Compound & System & Theory & Remark & Result \\
\hline
gas-phase reaction [ZnMe(OtBu)]2 → 2 ZnMe(OtBu) & - & a collision-limit estimate on r2SCAN-D4//PBE0-D3(BJ) & not checked against measurements & upper-limit estimate of log10(k∞ / s⁻¹) at T = 200 °C 2.3; upper-limit estimate of log10(k∞ / s⁻¹) at T = 300 °C 5.4; upper-limit estimate of log10(k∞ / s⁻¹) at T = 400 °C 7.5 \\
*(CH₃)₂NNH₂ + *O → *CH₃N(CH₂)NH₂ + *OH on W(110) & - & rev-vdW-DF2 & this method missed its lab check & activation energy Ea (reference: reactants adsorbed separately) 1.40 eV \\
CH₃C(O)CHC(CH₂)O adsorbed on Si-precovered Rh(111) with 15.9 Si atoms per nm² & in-plane cell area 1.57 nm² & rev-vdW-DF2 & this method missed its lab check on clean surfaces & E_form (ref. CH₄(g), H₂O(g), H₂(g)) 4.37 eV \\
pair of neutral Sr and Nb atoms in vacuum & lowest electronic state found, head-on collision, vs. center-of-mass energy & scalar-relativistic r2SCAN & not checked against measurements & classical turning point at 1 eV 2.129 Å; classical turning point at 3 eV 1.959 Å; classical turning point at 10 eV 1.707 Å; classical turning point at 30 eV 1.454 Å; classical turning point at 100 eV 1.165 Å; classical turning point at 300 eV 0.909 Å \\